DFT results

formula, symmetry, case, functional, remark, defect formation enthalpy ΔHf [eV]
ordered Ga0.4Al0.6N, C2/m, "neutral Al-site vacancy (site 2 of 2), 40-atom supercell, referenced to the pure elements", DFT (PBEsol), -, 7.24
IrRh8, I4/mmm, "neutral Ir-on-Rh antisite (next to 2 Ir and 10 Rh), 27-atom cell, Ir-rich", hybrid DFT (HSE06), doubtful: it includes the strain energy of another functional's geometry, -0.08
MgCdZn8Te10, P1, "neutral Zn vacancy (site 2 of 8), 40-atom cell, from the pure elements", DFT (PBEsol), -, 2.28
barium uranate, Pbcm, "neutral F interstitial, 24-atom supercell, referenced to the pure elements", hybrid DFT (HSE06), doubtful: it includes the strain energy of another functional's geometry, -0.63
MoPd6Zn, P4/mmm, "neutral B interstitial, 32-atom cell, from the pure elements", DFT (r2SCAN), -, 0.24
Cr3KS5, C2/m, "neutral S-site vacancy (site 4 of 5), 36-atom supercell, referenced to the pure elements", DFT (r2SCAN), not the ground state, 3.11
InAgAu, P3m1, "neutral Au-site vacancy (site 4 of 4), 48-atom supercell, referenced to the pure elements", DFT (LDA), doubtful: it includes the strain energy of another functional's geometry, 0.92
Pt3Mo, P4/mmm, "neutral Pt-site vacancy (next to 12 Pt), molybdenum-rich, 36 atoms/cell", DFT (r2SCAN), -, 1.01
Al6Ni4CoRh, Pmm2, "neutral Ni-site vacancy (site 4 of 4), 24-atom supercell, referenced to the pure elements", DFT (PBEsol), -, 1.05
ScCoPdAl, F-43m, "neutral Co-on-Al antisite, 32-atom cell, from the pure elements", MACE-MPA-0 (machine-learned potential), -, 2.09
In2Pd4Mg3, P-3m1, "neutral antisite Pd on the In sublattice, 36-atom supercell, referenced to the pure elements", PET-OMat-S (machine-learned potential), -, 0.33
In4BiCuSe8, R3m, "neutral Se-site vacancy (next to 1 Cu and 3 In), 28-atom supercell, referenced to the pure elements", SevenNet-l3i5+D3(BJ) (machine-learned potential), -, 1.73
RhMg4Ca, Pmma, "neutral antisite Mg on the Ca sublattice, 24-atom supercell, referenced to the pure elements", OFR2, doubtful: it includes the strain energy of another functional's geometry, 0.83
PdScP, Pnma, "neutral antisite Pd on the Sc sublattice, 24-atom supercell, referenced to the pure elements", r²SCAN+rVV10, -, 3.47
Y5Ni2As, Fmmm, "neutral Y vacancy (3-fold site), 32-atom cell, from the pure elements", PET-OMat-S (machine-learned potential), -, 1.62
Al2GaHf, I4/mmm, "neutral Hf-site vacancy, 36-atom supercell, referenced to the pure elements", PET-OMat-S (machine-learned potential), -, 2.52
InGa4P2As3, I-4m2, "neutral P-on-Ga antisite (next to 4 As), 50-atom cell, from the pure elements", PET-OMAD-S (machine-learned potential), -, 1.88
AgSrO2, P4/mmm, "neutral H interstitial, 32-atom supercell, referenced to the pure elements", DFT (r2SCAN), doubtful, -0.62
Al2Cu4AgNi, R3m, "neutral antisite Al on the Ni sublattice, 32-atom supercell, referenced to the pure elements", DFT (r2SCAN), -, 0.32
TaNbCN, P63mc, "neutral C vacancy, 32-atom cell, from the pure elements", hybrid DFT (HSE06), doubtful: it includes the strain energy of another functional's geometry, 1.61
AlIn2As3, P21, "neutral As self-interstitial, 48-atom supercell, referenced to the pure elements", DFT (LDA), doubtful: it includes the strain energy of another functional's geometry, 2.49
GaPd14Cr, P4/mmm, "neutral antisite Cr on the Pd sublattice (site 2 of 5), 32-atom supercell, referenced to the pure elements", DFT (r2SCAN), -, -0.48
Hf3BSe3, P21/m, "neutral antisite B on the Se sublattice (5-fold site), 28-atom supercell, referenced to the pure elements", DFT (LDA), doubtful: it includes the strain energy of another functional's geometry, 4.80
Ti2TaC2Si, P-3m1, "neutral N interstitial, 48-atom supercell, referenced to the pure elements", DFT (r2SCAN), -, -1.05